Simulation summary

electron-impact ion-pair formation from gas-phase SnBrI3 giving SnBrI2⁺ and I⁻ was studied in ωB97M-V//ωB97X-D3(BJ) (remark: not checked against measurements), where its minimum energy thermochemically required for the reaction at 0 K equals 7.19 eV. The reaction O-H* + Hf(NMe2)4 → O-Hf(NMe2)3* + HNMe2 (Hf(NMe2)4 = tetrakis(dimethylamido)hafnium) at a full inhibitor layer of bis(dimethylamino)dimethylsilane (bound by SiMe2(NMe2)2 + H* → SiC4H12N* + C2H7N; 1.8 per nm²) on amorphous Al2O3 with 7.2 OH per nm² (1.11 nm² cell) was studied in r²SCAN+rVV10 (remark: not checked against measurements; one patch of a glass that a learned potential made; the slab has a lower form), where its reaction energy from the separated reactants to the adsorbed products equals -1.14 eV and its net reaction energy with reactants and products at infinite separation equals -0.74 eV. Within ωB97X-D3(BJ), the transition state of the gas-phase protolysis WH2Cp2 + CH3OH → WH(CH3O)Cp2 + H2 (on the singlet potential energy surface) is found to have an abs(ν_imag) of 1375 cm^-1, a length of the additional W-H bond between the two reactants of 2.41 Å, a Mayer bond order (MBO) of the additional W–H bond linking the reactants of 0.12 and a Hirshfeld group charge Q of the atoms originating from the first reactant of 0.25 e. the transition state for diffusion of N into the Si-terminated C54-TiSi2(111) surface (axes a < b < c, the most weakly bound atom of an adsorbed layer of 4.4 N atoms/nm² (3 per cell), with the others left on the surface, between its most stable site on the surface and that up to 2.15 Å deep) was studied in rev-vdW-DF2 (remark: the clean surface is partly reconstructed), where its ν⊥(N) (lower of two modes perpendicular to the path, fixed host) equals 419 cm^-1 and its higher of the two N vibrational frequencies perpendicular to the path (host atoms fixed) equals 588 cm^-1. Within HSE06//r²SCAN+rVV10, the removal of one surface atom as NH3(g) on GaN(0001), with OH on three in four of the top Ga atoms and H2O on the rest, after adsorbing 1.9 HCl per nm² (1.05 nm² cell) (remark: not checked against measurements; a rebuilt layer, which a real surface needn't reach; an upper bound; the polar slab has an unscreened field; the starting surface has a lower form) is found to have an energy of removal at the most favourable site found, using surface ligands where any are needed of 0.94 eV. Within r²SCAN molecular dynamics, one impact of a neutral 15 eV Ar atom on MoS2 in the monolayer limit (perpendicular impact on a slab at 0 K, lateral offsets of 1.44 and 1.89 Å from two uppermost S atoms, depth positive below the highest host atom and negative above) (remark: one trajectory, not a mean) is found to have a projectile depth in the 1.3 fs snapshot of -3.44 Å, a projectile depth in the 8.9 fs snapshot of -2.79 Å, a projectile depth in the 16.6 fs snapshot of -2.14 Å, a projectile depth in the 24.8 fs snapshot of -1.50 Å, a projectile depth in the 32.7 fs snapshot of -1.00 Å and a projectile depth in the 38 fs snapshot of -0.77 Å. An N atom (in C6H18HfN3; bonded to 2 C and Hf; one of 2 alike) of the adsorbed product of the step N-Hf(NEtMe)3* + NH3 → N-Hf(NH2)(NEtMe)2* + HNEtMe (earlier: Hf(NEtMe)4 binds at N-H and loses NEtMe as HNEtMe) on NH2- and NH-covered beta-phase Si3N4(0001) (6.0 and 6.0 per nm², respectively) (surface coverage 0.67 nm⁻²) was studied in r²SCAN ΔSCF on r²SCAN+rVV10 geometries (remark: not checked against measurements; the product may have lower forms), where its N 1s binding energy shift vs. N bound to 2 C and Hf in gaseous TEMAH equals -1.68 eV, its initial-state contribution to the N 1s core-level shift relative to N bonded to 2 C and Hf in gas-phase Hf(NEtMe)4 equals -0.95 eV and its ΔBE_final-state(N 1s) relative to N bonded to 2 C and Hf in TEMAHf(g) equals -0.73 eV. N on O's site in amorphous InGaZnO4 (cooled at 270 K/ps) (at an O site originally bonded to Ga at 1.82 Å, In at 2.13 Å, In at 2.18 Å, Fermi level at the conduction band minimum, against ½N2 and ½O2) was studied in DD-PBE0 (remark: a learned potential made the glass; not checked against measurements, and a related check on crystals missed; one site in one model), where its E_f (q = +1) equals 5.93 eV and its E_f (q = -1) equals 3.70 eV.